Computed values

r²SCAN run on ScAlTiO5 (P4/nmm) finished: computed band gap = 1.72 eV